Computed values

We ran r2SCAN meta-GGA on Mn7Fe in Im-3m and found that its modulus of rigidity (G) is 59 GPa and its Young's modulus is 147 GPa.

We ran r2SCAN meta-GGA on Ti$_6$ON$_2$ in P$\bar{3}$1m and found that its modulus of rigidity (G) is 113 GPa and its Young's modulus is 285 GPa.

We ran r2SCAN+rVV10 on Bi$_2$GeS$_4$ in R3m and found that its modulus of rigidity (G) is 22 GPa and its Young's modulus is 54 GPa.

When PtNb$_6$Ge in Pm$\bar{3}$ is calculated with r2SCAN+rVV10, the modulus of rigidity (G) is 87 GPa and the Young's modulus is 227 GPa.

We ran r2SCAN meta-GGA on Ruddlesden-Popper Sr3Mo2O7 in I4/mmm and found that its modulus of rigidity (G) is 75 GPa and its Young's modulus is 195 GPa.

We ran r2SCAN meta-GGA on Zn$_2$CdMg$_2$S$_5$ in Cmc2$_1$ and found that its modulus of rigidity (G) is 24 GPa and its Young's modulus is 65 GPa.

We ran r2SCAN+rVV10 on Ga$_2$Sr$_3$P$_4$ in C2/c and found that its modulus of rigidity (G) is 33 GPa and its Young's modulus is 82 GPa.

We ran r2SCAN+rVV10 on double perovskite In$_2$MnNiO$_6$ and found that its modulus of rigidity (G) is 88 GPa and its Young's modulus is 232 GPa.

We ran r2SCAN+rVV10 on GaMg$_2$CuSe$_4$ in I$\bar{4}$2m and found that its modulus of rigidity (G) is 22 GPa and its Young's modulus is 58 GPa.

We ran r2SCAN meta-GGA on NiHf$_4$P in P4/mcc and found that its modulus of rigidity (G) is 69 GPa and its Young's modulus is 179 GPa.

We ran r2SCAN+U on CuPbAsO$_4$ in P$\bar{1}$ and found that its modulus of rigidity (G) is 18 GPa and its Young's modulus is 44 GPa.

When PbTi$_2$C in P6$_3$/mmc is calculated with r2SCAN meta-GGA, the modulus of rigidity (G) is 81 GPa and the Young's modulus is 201 GPa.

When Hf$_3$ON in R3c is calculated with r2SCAN meta-GGA, the modulus of rigidity (G) is 127 GPa and the Young's modulus is 318 GPa.

We ran r2SCAN meta-GGA on MoLiN$_2$ in R3m and found that its modulus of rigidity (G) is 80 GPa and its Young's modulus is 208 GPa.

When CdGaSbS in Pmn21 is calculated with r2SCAN+rVV10, the modulus of rigidity (G) is 25 GPa and the Young's modulus is 65 GPa.

We ran r2SCAN meta-GGA on LaCdGa in C2/m and found that its modulus of rigidity (G) is 36 GPa and its Young's modulus is 89 GPa.

We ran r2SCAN meta-GGA on kesterite SnZnAg$_2$S$_4$ and found that its modulus of rigidity (G) is 17 GPa and its Young's modulus is 47 GPa.

When RuMg$_2$Si$_2$ in C2/m is calculated with r2SCAN+rVV10, the modulus of rigidity (G) is 48 GPa and the Young's modulus is 125 GPa.

We ran r2SCAN+U on Li2Mn3(BO3)3 in P-1 and found that its modulus of rigidity (G) is 34 GPa and its Young's modulus is 89 GPa.

When CsCl-type IrSc is calculated with r2SCAN meta-GGA, the modulus of rigidity (G) is 79 GPa and the Young's modulus is 206 GPa.

When NiY$_4$S$_3$ in R$\bar{3}$m is calculated with r2SCAN meta-GGA, the modulus of rigidity (G) is 43 GPa and the Young's modulus is 109 GPa.

We ran r2SCAN+rVV10 on La$_2$BaO$_4$ in Pnma and found that its modulus of rigidity (G) is 42 GPa and its Young's modulus is 108 GPa.

When PrBi3Se6 in P21/m is calculated with r2SCAN+rVV10, the modulus of rigidity (G) is 17 GPa and the Young's modulus is 44 GPa.

We ran r2SCAN meta-GGA on ullmannite-type PdSbS in P213 and found that its modulus of rigidity (G) is 37 GPa and its Young's modulus is 98 GPa.